Formula, Symmetry, System, Theory, Calculated band gap [eV]
WTeO₆, P6/mmm, -1.2% isotropic strain within the (112̄0) plane, PBEsol, 0.3